According to r2SCAN+rVV10, tetragonal MgHgTe2 [I-42d, no. 122] has a density ρ of 5.86 g/cm³, an energy relative to competing phases of 15 meV per atom and a cohesive energy per atom of 2.47 eV/atom. According to DFT (r2SCAN), ScZr6N8 [Fm-3m] has a density ρ of 6.25 g/cm³, an energy relative to competing phases of 28 meV per atom, a cohesive energy per atom of 6.99 eV/atom and a N(E_F) of 0.16 per eV per atom. According to DFT (r2SCAN), orthorhombic LiSi2N3 [Cmc21, no. 36] has a density ρ of 3.00 g/cm³ and a cohesive energy per atom of 5.54 eV/atom. In experiments on Ba2SnO4 (I4/mmm), the density is 6.4 g/cm³ (nanostructure, experimental, nanocrystalline powder, hydrostatic in toluene). At the DFT (r2SCAN) level, Ruddlesden-Popper Ba2SnO4 [I4/mmm] shows a density ρ of 6.60 g/cm³, an energy relative to competing phases of -30 meV per atom and a cohesive energy per atom of 5.28 eV/atom. Measurements on MnB (FeB type, Pnma) find a density of 6.45 g/cm³ (directly measured, not X-ray, direct density measurement). According to DFT (r2SCAN), tetragonal MnB [I41/amd, no. 141] has a density ρ of 6.50 g/cm³, an energy relative to competing phases of 12 meV per atom, a cohesive energy per atom of 5.17 eV/atom and a N(E_F) of 0.29 per eV per atom. According to DFT (r2SCAN), hexagonal Zr3BeB5 [P-62m, no. 189] has a density ρ of 5.79 g/cm³, an energy relative to competing phases of -10 meV per atom, a cohesive energy per atom of 6.70 eV/atom and a N(E_F) of 0.19 per eV per atom. According to DFT (r2SCAN), trigonal Zn2Mn3Cr4SbSe3S5 [P31m, no. 157] has a density ρ of 5.18 g/cm³, a cohesive energy per atom of 3.53 eV/atom and a N(E_F) of 0.315 per eV per atom. At the DFT (r2SCAN) level, ScTc2SiC [Cmcm] shows a density ρ of 6.67 g/cm³, an energy relative to competing phases of 46 meV per atom, a cohesive energy per atom of 6.30 eV/atom and a N(E_F) of 0.58 per eV per atom.